Simulation summary

- AgSi2P3 (Cc): r2SCAN+rVV10 formation energy -0.14 eV/atom
- PrCuGe (P-6m2): r2SCAN (remark: 4f levels left out) computed E_gap 0.00 eV
- Rh31Zn (Pm-3m): r2SCAN computed E_gap 0.00 eV
- CaMgTi2O6 (R3), Ag interstitial defect: the study of a defect (r2SCAN, against HSE06's band edges) E_form (mid-gap Fermi level, growth conditions favoring the defect) 3.81 eV, energy to form the interstitial from its elemental reservoir at a mid-gap Fermi level 3.81 eV
- Sb3Te4 (R-3m): RPBE (remark: on (0001)) electrochemical double layer capacitance per unit area at the RPBE level 14.4 μF/cm², potential of zero charge (RPBE) -0.55 V
- TiRhSi (Pnma), (201) surface plane: r2SCAN γ_surf 2.37 J m⁻²
- Bi5CuS8 (C2): r2SCAN+rVV10 ρ_calc 6.69 g/cm^3, E_hull (compound itself excluded from the hull) 10 meV per atom, cohesion energy 3.38 eV/atom
- BiRhSe (P213), (100) surface plane: r2SCAN (remark: on (100), with the saddle 0.19 eV below the gas) dissociative adsorption barrier of gas-phase H2S (r2SCAN) 0.00 eV
- MgZnSe2 (Pmn21): r2SCAN+rVV10 formation energy -1.13 eV/atom
- CoPtO2 (R-3m), (11-20) surface plane, spin polarisation off: r2SCAN γ_surf 2.02 J m⁻²
- Li2PtAl (F-43m): r2SCAN formation energy -0.73 eV/atom
- Mn2Sb3O6Cl (P2/c): r2SCAN+U+rVV10 formation energy -1.67 eV/atom